DFT results

crystal	case	theory	shortest La-Cl distance (center to ligand) [Å]	longest La-Cl distance (center to ligand) [Å]	La-O distance [Å]	smallest Cl-La-Cl angle [degrees]	largest Cl-La-Cl angle [degrees]	smallest Cl-La-O angle [degrees]
gaseous LaCl3(thf)⁺	doublet, cation of: trichloro(tetrahydrofuran)lanthanum	ωB97X-D3(BJ)	2.540	2.727	2.414	57	125	93